Task: estimate the PBEsol ΔSCF on r2SCAN+rVV10 geometries result for a surface Al atom (bonded to F and 3 O, and to Cl of the adsorbate; 1.6 Å below the adsorbate-free surface's top heavy atom) beside intact adsorbed AlMe2Cl on amorphous Al2O3 with a surface fluorine density of 7.2 nm⁻² (at a coverage of 0.90/nm²) (remark: its lab check passed, but had no case like this; one small patch, and a learned potential made the glass; the surface is metastable, as it has a lower form; its calibration, in a metal, may not carry over; a bond of the surface opens).
Answer: core-level Al 2p3/2 binding energy (from the vacuum level of the adsorbate-free surface, calibrated to one measured line) 81.44 eV

Q: What does transition-state theory on r2SCAN+rVV10 (no better than guessing on published processes) give for the initial uptake of MoOCl4 after the inhibitor pyridine (100 Pa; a layer with a one-molecule gap in each cell wherever it stays) on bare TiN(100) versus amorphous SiO2 with 4.1 OH per nm² (under 10 Pa of precursor) (remark: this method missed its lab check on sticking probabilities; first steps on ideal surfaces, not a film's selectivity; one patch of a glass that a learned potential made; the limits are for a further step that takes 1 s or no time; the slab has a lower form; this approach missed its lab check on selectivity; uptake on TiN(100) may be too high)?
A: The lower limit of log10 of the uptake rate on TiN(100) over that on SiO2 (550 °C) is -0.1 and the upper limit of log10 of the uptake rate on TiN(100) over that on SiO2 (550 °C) is 2.3.

Task: estimate the RPBE ΔSCF on r2SCAN+rVV10 geometries result for a C atom (bonded to 3 H and Hf, and to 3 Mo of the surface) of intact adsorbed HfCp2Me2 on pristine Mo(110) (at a coverage of 0.89/nm²) (remark: its lab check passed, but had no case like this; partly dissociated, with a bond stretched by over 18%; at best metastable, as a reacted form is lower).
Answer: core-level C 1s binding energy (from the Fermi level, calibrated to one measured line) 284.93 eV

Q: What does r2SCAN give for InP (F-43m) with Mg on 3.7% of the In sites (7.3×10²⁰ cm⁻³) (periodic array of neutral dopants, at the undoped r2SCAN+rVV10 lattice, no spin-orbit coupling) (remark: not checked against measurements)?
A: The shift of the valence band edge on doping (aligned at the host's cores) is 0.038 eV, the spectral weight kept by the valence band edge is 99 %, the share of the valence band edge on Mg is 0.3 %, the shift of the conduction band edge on doping (aligned at the host's cores) is 0.084 eV, the spectral weight kept by the conduction band edge is 97 % and the share of the conduction band edge on Mg is 0.2 %.

Q: What does r2SCAN give for an O atom (bonded to 2 In and 1 Zn at 1.91 to 2.09 Å) in amorphous In-Ga-Zn oxide (In:Ga:Zn = 5:1:6) (defect-free, quenched sample 2) (remark: such values missed their lab check; a learned potential made the glass)?
A: The quadrupole coupling C_Q of ¹⁷O is 3.65 MHz and the field-gradient asymmetry η is 0.75.

Task: estimate the r2SCAN ΔSCF on r2SCAN+rVV10 geometries result for a surface O atom (bonded to Si, and to Si of the adsorbate; level with the adsorbate-free surface's top heavy atom) beside the adsorbed product of the step O-H* + SiMe2(NMe2)2 → O-SiMe2(NMe2)* + HNMe2 on α-cristobalite SiO2(101) with 4.9 Q³ silanols/nm² (at a coverage of 0.61/nm²) (remark: its lab check passed, but had no case like this; the product may have lower forms).
Answer: core-level O 1s binding energy (from the vacuum level of the adsorbate-free surface, calibrated to one measured line) 537.68 eV, core-level O 1s binding-energy shift (relative to the substrate's own line) -0.29 eV, initial-state part of the O 1s shift (relative to the substrate's own line) -0.23 eV and final-state (screening) part of the O 1s shift (relative to the substrate's own line) -0.06 eV

Task: estimate the rev-vdW-DF2 result for CH2NH adsorbed on Si-terminated NbSi2(10-12).
Answer: shortest bond from adsorbate C to surface Si 2.00 Å, shortest bond from adsorbate N to surface Si 1.82 Å, shortest bond from adsorbate N to surface Nb 2.35 Å, C-H bond length within the adsorbate 1.10 Å, C-N bond length within the adsorbate 1.50 Å and N-H bond length within the adsorbate 1.02 Å

Task: estimate the optB88-vdW//rev-vdW-DF2 result for the surface reaction Rh(CH2CHCH2)2(ads) + O(ads) → Rh(CH2CHCH2)(CH2CHCH)(ads) + OH(ads) on Rh(111) (remark: this method puts whole depositions too far uphill).
Answer: reaction energy (each species adsorbed separately) -0.15 eV